First-principles data

At the optB88-vdW//rev-vdW-DF2 level, atomic N coadsorbed with acetylacetonate on Ru(0001) (acac preadsorbed at 2.5 per nm²) (1.59 nm² cell, acac: acetylacetonate) (remark: the same calculation in rev-vdW-DF2 missed its lab check on clean surfaces) shows a ΔE_form (ref. NH₃(g) and H₂(g)) of -0.26 eV. At the HISS level, an O vacancy with added F near the interface of amorphous HfO2 on amorphous SiO2 (0.8 Å into the amorphous SiO2 from interface 1) (remark: one site in one model; not checked against measurements) shows a F binding energy at fixed charge state q = +1 (free-atom reference, positive = bound) of 6.37 eV, an energy required to remove the F atom to a free atom, with the Fermi level at midgap of amorphous HfO₂ of 5.24 eV and a binding energy of F relative to a free F atom (positive if bound), Fermi level at the CBM of amorphous HfO₂ of 2.06 eV. At the PBE0-D3(BJ)/SMD//B3LYP-D4 level, the attack of HF₂⁻, accompanied by NH₄⁺, that cleaves the Ge–Si bond of Ge(SiH₃)₂(OH)-SiH₃ (a molecular model of SiGe) in water (reactants plus 3 explicit H2O, preformed etchant complex conc. 1 M, direct non-adduct route) (remark: this method missed its lab check; no saddle was found, so a constrained structure stands in for it; in ωB97M-V/SMD it lies below a neighboring minimum, so is no barrier from that side) shows a TS1 Gibbs energy minus the sum of the isolated reactant Gibbs energies (Ge-F formation, Ge-Si scission, T = 25 °C) of 154.2 kJ mol⁻¹. According to r2SCAN+rVV10, Hf₀.₅Zr₀.₅O₂ with the monoclinic P21/c structure and dual cation substitution by Ca (3.12%) and W (3.12%) (zero stress, one Hf₁₅Zr₁₅CaWO₆₄ special quasirandom structure (SQS)) (remark: not checked against measurements) has a pseudocubic lattice parameter, shortest axis of 5.112 Å, an intermediate pseudocubic lattice parameter of 5.211 Å and a longest pseudocubic axis of 5.266 Å. According to r2SCAN+rVV10, a ferroelectric Pca2_1 Hf₀.₅Zr₀.₅O₂(111) film sandwiched between Ru(0001) electrodes under short-circuit conditions (6 cation planes thick, ordered alloy, hcp Ru strained to fit the film, abrupt single-domain model, polarization counted from cubic fluorite, with Ta in place of the metal of the electrode's first plane at its top interface, polarized away from the top interface, at the interface that the polarization points away from) (remark: not checked against measurements; an electrode reconstructed) has a distance along the interface normal from the film's last cations to the 1st electrode layer of 3.04 Å, a buckling of the first electrode layer of 0.97 Å, a total Bader charge in the interface-side half of the electrode slab of 2.96 e/nm², an average Bader charge of the film's outermost O atoms of -1.33 e and a maximum height of the film's O atoms above its outermost cation plane of 1.08 Å. At the HSE06+rVV10 on r2SCAN+rVV10 geometries level, one Re atom on free-standing monolayer 1H-MoS2 with Re in place of one Mo (remark: not checked against measurements; assumes that the spin changes freely) shows a through-plane migration barrier across the sheet from the landing site of 2.58 eV. At the hybrid DFT (HSE06) level, an O vacancy with added F near the interface of SiO2 on the polar faces of GaN (1.4 Å into the amorphous SiO2 from interface 2, the N face, (000-1), of GaN against SiO2) (remark: one site in one model; its depth differs with its charge) shows a net spin magnetic moment in charge state -1 of 0.00 Bohr magnetons, a minimum bond length at the F atom (F–Si bond), charge state -1 of 1.599 Å and an IAO charge on the fluorine atom (q = -1) of -0.55 e. At the DFT (r2SCAN) level, a solute H atom at the (111) pure twist boundary (Σ7 CSL) in fcc Cu (Γ = 1/1.16 atoms/nm²) (remark: not checked against measurements) shows a surface segregation energy from an interstitial site in bulk Cu, solute at its most stable site on either fracture surface (negative if bound) of -0.76 eV. According to optB88-vdW//rev-vdW-DF2, the reaction Mo((CH₃)₃CN)2Cl₂* → Mo((CH₃)₃CN)Cl₂* + (CH₃)₃CN* on Mo(110) precovered with 24.0 B per nm² (1.75 nm² surface supercell) (remark: the same calculation in rev-vdW-DF2 missed its lab check on clean surfaces' barriers; the barrier may be far too high, as the path may not begin at the reactant's lowest pose; the search may have missed a lower arrangement of the layer) has a transition-state energy relative to the gas-phase reactant of -1.32 eV. At the CCSD(T)//ωB97X-D3(BJ) level, the gas-phase dissociative ionization e⁻ + SiCpCl3 → SiCpCl2⁺ + Cl + 2 e⁻ (remark: not checked against measurements) shows a thermodynamic threshold energy at 0 K of 11.27 eV. At the r2SCAN molecular dynamics level, the recoil ejection of AlF from the surface of AlN(0001), with NH2 on three in four of the top Al atoms and NH3 on the rest, then modified (NH2 replaced by F: 1.0 per nm²) (individual trajectory after a 15.69 eV surface-normal kick toward the vacuum on AlF as a whole, linked to the slab by 3 Al–N bonds, its Al located 2.52 Å below the uppermost atom, 1.00 nm² cell at 0 K) (remark: may be off, as the trajectory didn't conserve energy well) shows an increase in potential energy at t = 6.7 fs of 1.64 eV, an increase in potential energy at t = 13.72 fs of 4.71 eV, an increase in potential energy at t = 21.63 fs of 7.91 eV, an increase in potential energy at t = 33.61 fs of 11.29 eV, an increase in potential energy at t = 48.61 fs of 11.25 eV and an increase in potential energy at t = 66.61 fs of 11.17 eV. At the ωB97M-V without VV10//ωB97X-D3(BJ) level, gaseous Cu(nacnac)(PF3) (name: (N,N'-dimethyl-2,4-pentanediiminato)(trifluorophosphine)copper) shows a total dipole moment of 0.97 D.